Computed values

## tetraberyllium boride (Be₄B) (space group P4/nmm), substitutional Zn impurity at the Be site (ZnBe) (11-fold site), 2.5% Zn substitution
DFT (r2SCAN) results
average DOS within approximately ±0.4 eV of the Fermi level: 0.083 states/eV per atom

## Ba4AgZn (space group P4/mmm), Pd substituting for Ag, 25% Pd
DFT-LDA results
average DOS within approximately ±0.4 eV of the Fermi level: 0.945 states/eV per atom

## Sc4AsTe3 (space group Cmmm), Sb substituting for As, 1 in 4
hybrid DFT (HSE06) results
average DOS within approximately ±0.4 eV of the Fermi level: 0.442 states/eV per atom

## Co₄Ni₃Cu₃ (space group P3m1)
DFT (r2SCAN) results
average DOS within approximately ±0.4 eV of the Fermi level: 0.808 states/eV per atom
spin polarization around the Fermi energy: -63.61 %
largest on-site spin moment: 1.937 μ_B

## Zr₅Ir₃ (space group P6₃/mcm), substitutional Au impurity at the Ir site (AuIr), 16.7% Au substitution
DFT (r2SCAN) results
average DOS within approximately ±0.4 eV of the Fermi level: 0.859 states/eV per atom

## Mg₅Rh₄Ga₂ (space group P1̄), neutral Rh vacancy (VRh) (11-fold site), supercell size: 33 atoms
BEEF-vdW results
average DOS within approximately ±0.4 eV of the Fermi level: 0.302 states/eV per atom

## CaRuPtSi2 (space group I-4m2), neutral Ca-on-Pt antisite, 25-atom cell
optB88-vdW results
average DOS within approximately ±0.4 eV of the Fermi level: 0.469 states/eV per atom

## Hf2Nb2TiC5 (space group R3m)
rMS-RPBEl results
average DOS within approximately ±0.4 eV of the Fermi level: 0.277 states/eV per atom

## L12 Ni3Sn (space group Pm-3m), Al substituting for Sn, 1 in 8
DFT (PBEsol) results
average DOS within approximately ±0.4 eV of the Fermi level: 0.919 states/eV per atom

## Pd₁₃B₂ (space group P1̄)
hybrid DFT (HSE06) results
average DOS within approximately ±0.4 eV of the Fermi level: 0.581 states/eV per atom

## CaTi₂Ir₃ (space group P4/mmm), neutral Ca self-interstitial (Caᵢ), supercell size: 54 atoms
DFT (PBEsol) results
remark: doubtful
average DOS within approximately ±0.4 eV of the Fermi level: 0.553 states/eV per atom

## Ni3Ti-type TiPt₃
optB86b-vdW results
average DOS within approximately ±0.4 eV of the Fermi level: 0.601 states/eV per atom

## VWIrRh5 (space group Amm2)
rVV10 results
average DOS within approximately ±0.4 eV of the Fermi level: 0.691 states/eV per atom

## CaNiRuGe₂ (space group I4̄m2), neutral N at an interstitial site (Nᵢ), supercell size: 25 atoms
r2SCAN+rVV10 results
average DOS within approximately ±0.4 eV of the Fermi level: 0.395 states/eV per atom

## TiCu4ZnAl2 (space group P4/mmm), Li substituting for Zn, 1 in 4
SG4 results
average DOS within approximately ±0.4 eV of the Fermi level: 0.388 states/eV per atom

## AgCuAl₃ (space group I4mm), neutral Cu antisite on the Ag site (CuAg), supercell size: 45 atoms
hybrid DFT (HSE06) results
remark: doubtful
average DOS within approximately ±0.4 eV of the Fermi level: 0.277 states/eV per atom

## LiNi₂Si (space group Fm3̄m), substitutional Ge impurity at the Si site (GeSi), 1 of 8 replaced
DFT (r2SCAN) results
average DOS within approximately ±0.4 eV of the Fermi level: 0.543 states/eV per atom

## MgTiIrRh (space group F4̄3m), neutral Ir antisite on the Mg site (IrMg), supercell size: 32 atoms
r2SCAN+SOC results
average DOS within approximately ±0.4 eV of the Fermi level: 0.390 states/eV per atom

## MnCoO₄ (space group Imma), substitutional Fe impurity at the Mn site (FeMn), 1 of 4 replaced
DFT (PBEsol) results
average DOS within approximately ±0.4 eV of the Fermi level: 0.674 states/eV per atom
spin polarization around the Fermi energy: -46.46 %
total magnetization of the cell: 14.96 μ_B
largest on-site spin moment: 2.493 μ_B

## In₃Al₅N₆P₂ (space group P3m1), substitutional Zn impurity at the Al site (ZnAl) (site 2 of 5), 1 of 15 replaced
DFT (PBEsol) results
average DOS within approximately ±0.4 eV of the Fermi level: 0.081 states/eV per atom

## LaAu2AgAl2 (space group P-3m1), neutral Ag vacancy, 24-atom cell
hybrid DFT (HSE06) results
average DOS within approximately ±0.4 eV of the Fermi level: 0.430 states/eV per atom

## NbRu₂Pt (space group P4/mmm)
hybrid DFT (HSE06) results
average DOS within approximately ±0.4 eV of the Fermi level: 0.512 states/eV per atom

## Y3Co3In (space group Cmcm)
r2SCAN+rVV10 results
average DOS within approximately ±0.4 eV of the Fermi level: 0.835 states/eV per atom
spin polarization around the Fermi energy: -25.63 %
largest on-site spin moment: 1.277 μ_B

## Ir₂AuZn₃ (space group P4/mmm)
MN15-L results
average DOS within approximately ±0.4 eV of the Fermi level: 0.268 states/eV per atom

## Ni₃Cu₃S₈ (space group R3̄m), neutral Ni vacancy (VNi), supercell size: 28 atoms
DFT-LDA results
average DOS within approximately ±0.4 eV of the Fermi level: 0.696 states/eV per atom

## La2Ru5Si4 (space group Fmmm), neutral Si interstitial, 33-atom cell
SG4 results
remark: doubtful: the average over energy may be far from the value at the Fermi level itself, and can even change the other way
average DOS within approximately ±0.4 eV of the Fermi level: 0.374 states/eV per atom

## Au₁₃Cu₃ (space group Amm2), neutral Cu vacancy (VCu) (next to 10 Au and 2 Cu), supercell size: 32 atoms
DFT (PBEsol) results
average DOS within approximately ±0.4 eV of the Fermi level: 0.289 states/eV per atom

## Ti₆PtNiSi₈ (space group Pm), neutral Ti vacancy (VTi) (site 2 of 6), supercell size: 32 atoms
DFT (PBEsol) results
average DOS within approximately ±0.4 eV of the Fermi level: 0.600 states/eV per atom

## Sc3AsS2 (space group P-3m1), P substituting for As, 1 in 4
SOGGA results
average DOS within approximately ±0.4 eV of the Fermi level: 0.412 states/eV per atom

## CrFe4Ir (space group F-43m)
DFT (r2SCAN) results
remark: doubtful: the cells may be in different spin or electronic states, so their differences needn't come from the stated change
average DOS within approximately ±0.4 eV of the Fermi level: 1.105 states/eV per atom
spin polarization around the Fermi energy: 27.58 %
largest on-site spin moment: 2.642 μ_B

## PtCu₃Zn₄ (space group Pmma)
optB88-vdW results
average DOS within approximately ±0.4 eV of the Fermi level: 0.287 states/eV per atom

## Mo₂AlN (space group P6₃/mmc)
DFT (r2SCAN) results
average DOS within approximately ±0.4 eV of the Fermi level: 0.603 states/eV per atom